Computed values

We ran r2SCAN+rVV10 on the reaction Si-F + NH3 → Si-NH2 + HF of one molecule with one Si-F bond in F-doped silicon oxide (SiOF) with 7 at.% F (amorphous Si$_{36}$F$_8$O$_{68}$ model) (at one 1.58 Å bond picked as typical, with the attacked Si bonded to F at 1.58, O at 1.60, O at 1.61 and O at 1.61 Å, and the leaving F to 1 Si, with the molecule beside it, before it reacts) (remark: the glass is a bond-switching model) and found that its distance of the departing fluorine atom from the attacked silicon atom is 1.59 Å, its r(Si_attacked–N_molecule) is 4.86 Å, its N–H distance (N from the molecule, H the transferred atom) is 1.02 Å and its internuclear distance r from the migrating H to the leaving-group F is 3.84 Å.